First-principles data

r2SCAN+rVV10 run on hydrogenated amorphous SiC with 42 atomic percent hydrogen (simulated as Si40C44H60), reaction Si-H + H2 → Si-H + H2 of one molecule with one Si-H bond, at one 1.47 Å Si–H bond selected for a low transition-state energy, attacked Si coordinated by 1 H and 3 C, leaving H by 1 Si (remark: the glass is a bond-switching model) finished: zero-point correction to the energy of the molecule beside the bond before it reacts (relative to the free gas and the empty glass) = 0.09 eV
r2SCAN+rVV10 run on hybrid organosilica glass (SiCOH) with CH2 substituted for one in four bridging oxygens (simulation cell Si32C16O48H32), reaction Si-C + HF → Si-F + H-C of one molecule with one Si-C bond, for one representative 1.86 Å Si–C bond, attacked Si coordinated by 2 O and 2 C, leaving C by 2 H and 2 Si, at 107°, 110° and 115° to the breaking bond (remark: the glass is a bond-switching model) finished: zero-point correction to the energy of the molecule beside the bond before it reacts (relative to the free gas and the empty glass) = 0.08 eV, zero-point correction to the transition-state energy (relative to the free gas and the empty glass) = -0.02 eV, zero-point correction to the reaction energy (from the free gas and the empty glass) = 0.13 eV
r2SCAN+rVV10 run on B-doped silica glass with B/Si = 4/15 (simulated as Si30B8O72), reaction B-O + H2O → B-OH + H-O of one molecule with one B-O bond, attack on B with 3 O ligands, at one bond of length 1.37 Å selected for a low TS, leaving O attached to 1 B and 1 Si at 124° relative to the bond (remark: the glass is a bond-switching model) finished: zero-point correction to the energy of the molecule beside the bond before it reacts (relative to the free gas and the empty glass) = 0.12 eV, zero-point correction to the transition-state energy (relative to the free gas and the empty glass) = 0.00 eV, zero-point correction to the reaction energy (from the free gas and the empty glass) = 0.12 eV
r2SCAN+rVV10 run on porous OSG (SiCOH) with CH3/Si = 2/3 (Si27C18O45H54 cell), reaction Si-O + HF → Si-F + H-O of one molecule with one Si-O bond, single typical site: bond length 1.63 Å, Si under attack with 3 O and 1 C neighbors, departing O with 2 Si neighbors and a bond angle of 133° (remark: the glass is a bond-switching model) finished: zero-point correction to the energy of the molecule beside the bond before it reacts (relative to the free gas and the empty glass) = 0.08 eV, zero-point correction to the transition-state energy (relative to the free gas and the empty glass) = 0.01 eV, zero-point correction to the reaction energy (from the free gas and the empty glass) = 0.10 eV
r2SCAN+rVV10 run on hydrogenated amorphous silicon carbonitride (a-SiCN:H, 39 at.% H, Si36N22C28H54 cell), reaction Si-N + H2O → Si-OH + H-N of one molecule with one Si-N bond, one scissile bond of 1.79 Å chosen for a low-energy product, 4 N around the attacked Si, 3 Si around the leaving N at 112° and 127° to the scissile bond (remark: the glass is a bond-switching model) finished: zero-point correction to the energy of the molecule beside the bond before it reacts (relative to the free gas and the empty glass) = 0.10 eV, zero-point correction to the transition-state energy (relative to the free gas and the empty glass) = 0.01 eV, zero-point correction to the reaction energy (from the free gas and the empty glass) = 0.11 eV
r2SCAN+rVV10 run on organosilicate glass (SiCOH) with one methyl group to each Si (modelled as Si22C22O33H66), reaction Si-O + HF → Si-F + H-O of one molecule with one Si-O bond, at one 1.63 Å bond picked for a low product, with the attacked Si bonded to 3 O and 1 C, and the leaving O to 2 Si at an angle of 135° to the bond (remark: the glass is a bond-switching model) finished: zero-point correction to the energy of the molecule beside the bond before it reacts (relative to the free gas and the empty glass) = 0.08 eV, zero-point correction to the transition-state energy (relative to the free gas and the empty glass) = 0.03 eV, zero-point correction to the reaction energy (from the free gas and the empty glass) = 0.09 eV
r2SCAN+rVV10 run on amorphous SiBCN (hydrogen content 8 at.%, cell composition Si28B24N54C8H10), reaction B-C + H2 → B-H + H-C of one molecule with one B-C bond, attack on B (linked to 2 N, 1 C) with C leaving (linked to 2 B, 2 Si, at 108°/113°/114° to the breaking bond), for one representative linkage of 1.57 Å (remark: the glass is a bond-switching model; this glass's gap and easiest reactions may be those of defects) finished: zero-point correction to the energy of the molecule beside the bond before it reacts (relative to the free gas and the empty glass) = 0.17 eV, zero-point correction to the reaction energy (from the free gas and the empty glass) = 0.30 eV
r2SCAN+rVV10 run on amorphous SiOCN (hydrogen content 11 at.%, cell composition Si40O40N18C10H14), reaction Si-C + NH3 → Si-NH2 + H-C of one molecule with one Si-C bond, at one 1.98 Å bond picked for a low transition state and for a low product, with the attacked Si bonded to 2 O, 1 N and 1 C, and the leaving C to 2 H and 2 Si at angles of 97°, 109° and 140° to the bond (remark: the glass is a bond-switching model; other bonds change too) finished: zero-point correction to the energy of the molecule beside the bond before it reacts (relative to the free gas and the empty glass) = 0.16 eV
r2SCAN+rVV10 run on Si52N56H16 supercell representing Si-rich amorphous SiN:H with 13 at% H, reaction Si-Si + H2O → Si-OH + H-Si of one molecule with one Si-Si bond, one typical site, d(Si–Si) = 2.5 Å, attacked Si bound to 3 N + 1 Si, leaving Si to 3 N + 1 Si, ∠(attacked–leaving–neighbor) = 81°, 109°, 133° (remark: the glass is a bond-switching model) finished: zero-point correction to the energy of the molecule beside the bond before it reacts (relative to the free gas and the empty glass) = 0.08 eV
r2SCAN+rVV10 run on amorphous silicon oxycarbide with 9% C and no H (modelled as Si42C10O64), reaction Si-O + H2O → Si-OH + H-O of one molecule with one Si-O bond, at one 1.61 Å bond picked as typical, with the attacked Si bonded to 4 O, and the leaving O to 2 Si at an angle of 129° to the bond (remark: the glass is a bond-switching model) finished: zero-point correction to the energy of the molecule beside the bond before it reacts (relative to the free gas and the empty glass) = 0.06 eV
r2SCAN+rVV10 run on FSG (SiOF) with 7 at.% F (modeled as Si36F8O68), reaction Si-O + HCl → Si-Cl + H-O of one molecule with one Si-O bond, at one 1.59 Å bond picked as typical, with the attacked Si bonded to 1 F and 3 O, and the leaving O to 2 Si at an angle of 153° to the bond (remark: the glass is a bond-switching model) finished: zero-point correction to the energy of the molecule beside the bond before it reacts (relative to the free gas and the empty glass) = 0.05 eV
r2SCAN+rVV10 run on amorphous SiOₓ with x = 1.75 (modelled as Si40O70), reaction Si-Si + HF → Si-F + H-Si of one molecule with one Si-Si bond, at one 2.32 Å bond picked as typical, with the attacked Si bonded to 3 O and 1 Si, and the leaving Si to 3 O and 1 Si at angles of 104°, 114° and 115° to the bond (remark: the glass is a bond-switching model) finished: zero-point correction to the energy of the molecule beside the bond before it reacts (relative to the free gas and the empty glass) = 0.07 eV, zero-point correction to the reaction energy (from the free gas and the empty glass) = 0.08 eV